First-principles data

a-Si2N2O, reaction Si-N + HCl → Si-Cl + H-N of one molecule with one Si-N bond, at one 1.87 Å bond picked for a low product, with the attacked Si bonded to 1 O and 3 N, and the leaving N to 3 Si at angles of 89° and 153° to the bond, in the product by r²SCAN+rVV10 (remark: a learned potential made the glass) -> Bader charge on the attacked Si atom 3.09 e, leaving N Bader charge -2.01 e, Bader charge on the Cl atom of the molecule -0.78 e, net atomic charge of the transferred H from Bader analysis 0.46 e